Sb$_{2}$S$_{2}$Se (No. 166), -1.5% biaxial strain in the (0001) plane by r²SCAN+D3(BJ) (remark: without LO-TO splitting) => maximum zone-center phonon frequency (no LO-TO splitting) 293 cm⁻¹
epsilon-Ti2N (P42/mnm), -3% biaxial strain in the (110) plane by DFT (LDA) (remark: without LO-TO splitting) => maximum zone-center phonon frequency (no LO-TO splitting) 763 cm⁻¹